Q: What does HSE06 give for Al1 Ta2 (101) (space group I4/mcm) (17.8 Å film)?
A: The vacuum work function is 4.2 eV.

Q: What does rev-vdW-DF2 give for Sn2 Sr1 Zn2 (100) (space group P21/m) (18.7 Å film)?
A: The vacuum work function is 3.8 eV.

Task: estimate the AM05 result for Au1 Fe2 Rh1 (100) (space group I4/mmm) (3.8 Å film).
Answer: vacuum work function 4.5 eV

Q: What does LDA give for anticotunnite magnesium silicide (010) (6.3 Å film)?
A: The vacuum work function is 4.4 eV.

Q: What does r2SCAN+SOC give for the (11-20) surface of CaYRh4Sn2 (space group P-6m2) (4.4 Å film)?
A: The vacuum work function is 3.7 eV.

Q: What does r2SCAN give for Hf1 Mg1 Sc2 (11-20) (space group R-3m) (11.1 Å film)?
A: The vacuum work function is 3.2 eV.

Q: What does BEEF-vdW give for a (11-20) film of AgZnGa (about 9 Å thick, with Au for the outermost Ag)?
A: The vacuum work function is 4.7 eV.

Q: What does GAM give for a sheet of TiCo2Se3 (space group P21/m) (1 layer)?
A: The vacuum work function is 4.7 eV.

Task: estimate the r2SCAN+rVV10 result for C4 Ni1 Sc3 (100) (space group Immm) (8.5 Å film).
Answer: vacuum work function 4.0 eV

Task: estimate the HSE06 result for Pd2 Si2 Y1 (100) (space group I4/mmm) (12.3 Å film).
Answer: vacuum work function 4.4 eV

Task: estimate the HSE06 result for Hf6 N1 Zr2 (111) (space group Fm-3m) (5.1 Å film).
Answer: vacuum work function 4.3 eV

Q: What does r2SCAN give for Au4 Ga1 Sc2 Zn1 (11-20) (space group R-3m) (9.2 Å film)?
A: The vacuum work function is 4.2 eV.

Task: estimate the HSE06 result for Au1 La1 Pd1 Sn2 (100) (space group P4/nmm) (9.2 Å film).
Answer: vacuum work function 4.1 eV

Q: What does PBEsol give for Ir1 Pd1 Si2 (010) (space group P21/m) (5.3 Å film)?
A: The vacuum work function is 4.9 eV.

Q: What does PBEsol give for the (100) surface of Cu8Se (space group I4/mmm) (3.9 Å film) (remark: doubtful: the cells may differ in a second way, such as a distortion that only some of them made, so their differences needn't come from the stated change)?
A: The vacuum work function is 4.2 eV.

Q: What does PBEsol give for Au1 Zn5 (10-10) (space group P-62m) (4.1 Å film)?
A: The vacuum work function is 4.1 eV.

Task: estimate the optB88-vdW result for Cu1 Ge1 P2 (110) (space group I-42d) (5.6 Å film).
Answer: vacuum work function 5.4 eV

Q: What does r2SCAN+SOC give for Al1 Mo1 Ti2 (110) (space group P4/mmm) (11.4 Å film)?
A: The vacuum work function is 4.6 eV.

Task: estimate the r2SCAN+rVV10 result for As1 Cu2 S1 Se2 (010) (space group Cmc21) (7.3 Å film).
Answer: vacuum work function 5.6 eV

Task: estimate the r2SCAN+rVV10 result for the (110) surface of MnFe2PdNi2 (space group P4/mmm) (3.7 Å film).
Answer: vacuum work function 4.5 eV

Task: estimate the rev-vdW-DF2 result for a film, in (100) orientation, of C2 Co1 Sc1 (about 12 Å thick).
Answer: vacuum work function 4.0 eV

Q: What does r2SCAN+D4 give for Au2 Yb1 (110) (space group I4/mmm) (10.3 Å film)?
A: The vacuum work function is 3.4 eV.

Task: estimate the r2SCAN result for P_Se (3-fold site) in a sheet of Pt1 S2 Se4 Ta2 (25% P) (remark: doubtful).
Answer: vacuum work function 5.7 eV

Q: What does PBEsol give for Au1 Ge2 In3 Yb3 (10-10) (space group P-62m) (12.6 Å film)?
A: The vacuum work function is 3.3 eV.

Task: estimate the r2SCAN result for a film, in (11-20) orientation, of Co1 Cu1 Sn4 (about 9 Å thick ({110} on the underlying cubic axes), with Al for the outermost Sn).
Answer: vacuum work function 4.3 eV

Task: estimate the PBEsol result for Ru5 Ta4 Zn1 (110) (space group P4/mmm) (4.5 Å film).
Answer: vacuum work function 4.6 eV

Q: What does EV93 give for the (10-10) surface of Ti3TaSn2 (space group P-3m1) (16.1 Å film)?
A: The vacuum work function is 3.7 eV.

Q: What does r2SCAN give for a sheet of HfTiTe4 (space group P2/m) (1 layer)?
A: The vacuum work function is 4.9 eV.

Task: estimate the r2SCAN result for Au1 Ni1 Sn4 (001) (space group P21/c) (13.2 Å film).
Answer: vacuum work function 4.4 eV

Q: What does optB88-vdW give for a (110) film of LaCoPdP2 (about 8 Å thick ({100} on the underlying tetragonal axes))?
A: The vacuum work function is 4.0 eV.

Task: estimate the r2SCAN result for the (110) surface of NbPdSi (space group Pnma) (9.7 Å film).
Answer: vacuum work function 4.2 eV

Q: What does r2SCAN give for the (010) surface of PuCoC2 (space group Amm2) (6.7 Å film) (remark: doubtful)?
A: The vacuum work function is 3.9 eV.